Calculated properties

At the TASK level, oxygen vacancy (V_O) close to the interface between amorphous La₂O₃ and amorphous SiO₂ (layer: amorphous La₂O₃, distance from interface 1: 3.1 Å, bonded atoms: 4 La) (remark: one site in one model; the same calculation in HSE06 missed its lab check) shows a transition level above valence band of amorphous La2O3 (+1/0) of 3.80 eV.